Calculated properties

crystal & symmetry & method & absorptive part of the interband relative permittivity at 3 eV & absorptive part of the interband relative permittivity at 5 eV \\
\hline
AgMgYLa & F-43m & r²SCAN & 10 & 6.8 \\